First-principles data

MgO(100) slab, bare before O was replaced by 2 F at 11.4 per nm², recoil ejection of MgF4 from the surface, kick along the outward normal to the group MgF4 as a whole with ligands that it shared with its neighbours, which has 1 Mg-F and 7 F-Mg bonds to the surface and whose Mg lies 0.45 Å below the highest atom, 1.41 nm² cell at 0 K, one trajectory after a recoil of 23.88 eV
functional: r2SCAN molecular dynamics
remark: the fragment may still share charge with the slab where its flight was stopped
maximum substrate atom displacement at the moment of MgF4 escape: 1.08 Å